With r2SCAN ΔSCF on r2SCAN+rVV10 geometries, we obtain for a surface O atom (bonded to H and Si, and to Hf of the adsorbate; level with the adsorbate-free surface's top heavy atom) beside the adsorbed product of the step Hf-O-H* + InMe3 → Hf-O-InMe2* + CH4 (earlier: HfCl4 binds at O-H and loses Cl as HCl, then H2O replaces the grafted group's Cl with OH, releasing HCl (three times)) on (101) face of alpha-cristobalite SiO2 carrying 4.9 hydroxyls per square nanometre as single silanols (coverage 0.61 per nm²) (remark: its lab check passed, but had no case like this; the product may have lower forms) an O 1s core-level binding energy (CLBE, from the surface's pre-adsorption vacuum level, aligned to one measured peak) of 539.48 eV, an O 1s BE shift from the substrate signal of 1.51 eV, an O 1s initial-state shift vs. the substrate line of 1.33 eV and an O 1s final-state shift vs. the substrate line of 0.18 eV.